Task: estimate the r2SCAN result for monoclinic Sn₂CaK₂S₄ [C2/m, no. 12].
Answer: atomic volume 31 Å3/atom